{"formula": "MgAuAl", "sg": "Pnma", "xc": "r2SCAN", "C44 [GPa]": 56.3, "C55 [GPa]": 23.4, "C66 [GPa]": 42.9}